Calculations on Ca₃RuCu₂ (space group No. 63) (no spin) with DFT (r2SCAN) yield a mass density of 4.02 g/cm^3, an E_coh per atom of 3.40 eV/atom and a total density of states (TDOS) at EF of 0.565 per eV per atom.
Calculations on the (01-12) surface of Co2Ga3 (space group P-3m1) with DFT (r2SCAN) yield an E_surf of 1.56 J m⁻².
Calculations on ZnAl2SiO6 (space group Cmce) with DFT (r2SCAN) yield a formation enthalpy of -2.90 eV/atom.
With DFT (r2SCAN), we obtain for Mn₂RhIr (space group No. 65) a magnetic moment of 0.00 μB per atom.
With DFT (r2SCAN), we obtain for MgB₂O₄ (space group No. 111) an atomic volume of 8.3 Å^3/atom.
With r²SCAN+U, we obtain for CuFe₂O₄ (space group No. 91) a calculated smallest direct band-gap energy Eg,dir of 1.55 eV.
With DFT (r2SCAN), we obtain for Ti₂CrSn₄ (space group No. 12) a formation enthalpy of -0.14 eV/atom.
Calculations on CuNi₄Se₅ (space group No. 160) with r²SCAN+rVV10 yield a largest atom-resolved magnetic moment of 1.14 μB, a magnetization of 0.02 T and a magnitude of the spin polarization at the Fermi level of 19 %.
With DFT (r2SCAN), we obtain for Li₄IrO₄ (space group No. 87) a magnetic moment of 0.00 μB per atom.
Calculations on NiAs-type CrTe with r²SCAN+rVV10 yield a largest atom-resolved magnetic moment of 3.84 μB, a magnetization of 1.00 T, a magnitude of the spin polarization at the Fermi level of 100 % and an energy gain of the FM state over the most stable alternative spin configuration of 83.3 meV per magnetic atom. Experimentally, it has an ordered moment of 2.45 μB (NiAs type, for Cr) and a saturation magnetisation of 0.302 T (298 K).
With DFT (r2SCAN), we obtain for Mn2O3 (space group Pnma) a mass density of 5.55 g/cm^3 and an E_coh per atom of 4.99 eV/atom. In experiments on Mn2O3 (Ia-3), the density is 4.81 g/cm³ (given as specific gravity). In experiments on Mn2O3 (phase not stated), the cohesive energy is 2267.9 kJ/mol (298 K).
With r²SCAN+rVV10, we obtain for ZrWS₅ (space group No. 31) a calculated smallest direct band-gap energy Eg,dir of 0.16 eV.
With DFT (PBEsol), we obtain for Sc2Ti3Be2B8N2 (space group P-3m1) a bulk modulus B0 of 238 GPa.
With r²SCAN+U, we obtain for NaFeGa₄O₈ (space group No. 8) (remark: the magnetic order is undecided) a magnetic moment of 0.07 μB per atom.
Calculations on Sb₅B₂₄O₂N₂₂Br₆F (space group No. 1) with diffusion Monte Carlo on cohesion (with LDA's fixed nodes, against r²SCAN+rVV10) yield a DMC correction to the cohesive energy of -0.13 eV/atom.
Calculations on Cu3Si3B2 (space group P-1) with DFT (r2SCAN) yield a formation enthalpy of 0.06 eV/atom.
Calculations on Co₂Ni₁₃ (space group No. 2) with r²SCAN+DMFT at 600 K with a fixed double counting yield a magnetic-ion contribution to the states at the poorer edge of the DMFT gap (0 if there is no gap or a wide band sets it) of 0.00 % and a mean long-time local moment on cobalt in dynamical mean-field theory of 0.97 μB.
With DFT (r2SCAN), we obtain for Y₃Co₁₃B₂ (space group No. 191) a magnetic moment of 0.97 μB per atom.
Calculations on the (001) Fe₃Pt₄Cu surface (space group No. 123) with DFT (r2SCAN) yield an E_surf of 2.11 J m⁻².
With r²SCAN+rVV10, we obtain for ZnFeAl₂Te₆ (space group No. 2) a calculated band-gap energy of 0.00 eV.
Calculations on Mg₂TaO₄ (space group No. 71) with DFT (r2SCAN) yield a formation enthalpy of -2.73 eV/atom.
Calculations on MgTiCo₂B₈ (space group No. 38) with DFT (r2SCAN) yield an atomic volume of 8.2 Å^3/atom.
With DFT (r2SCAN), we obtain for Ti5Mn4 (space group R-3) an atomic volume of 14.7 Å^3/atom.
Calculations on PdSc₂O₄ (space group No. 14) with DFT (r2SCAN) yield an atomic volume of 11.6 Å^3/atom.
With DFT (r2SCAN), we obtain for the (011) Co₃NiAlSi₃ surface (space group No. 1) (no spin) an E_surf of 2.12 J m⁻².
With r²SCAN+U, we obtain for Mn₃WO₆ (space group No. 148) (remark: the magnetic order is undecided) a magnetic moment of 0.50 μB per atom.
Calculations on NaCa₆Ni₃O₁₂ (space group No. 5) with r²SCANh yield a magnetic moment of 0.00 μB per atom.
With revTPSS, we obtain for Co₂FeGa (space group No. 63) a largest atom-resolved magnetic moment of 2.76 μB, a magnetization of 1.30 T, a magnitude of the spin polarization at the Fermi level of 88 % and an energy gain of the FM state over the most stable alternative spin configuration of 110 meV per magnetic atom. As measured, Co2FeGa (Fm-3m) has a saturation moment per atom of 1.29 μB (at 4.2 or 5 K).
With DFT (r2SCAN), we obtain for Cu₂Be₂GeO₅ (space group No. 13) a formation enthalpy of -1.79 eV/atom.
With r²SCAN+rVV10, we obtain for KAgI2 (space group P-421m) a magnetic moment of 0.00 μB per atom.
Calculations on Ru₃O₄ (space group No. 227) with DFT (r2SCAN) yield an atomic volume of 11.5 Å^3/atom.
With DFT (r2SCAN), we obtain for TaGaC (space group No. 129) a mass density of 9.87 g/cm^3, an energy relative to the most stable decomposition products of 304 meV/atom, an E_coh per atom of 6.29 eV/atom and a total density of states (TDOS) at EF of 0.24 per eV per atom.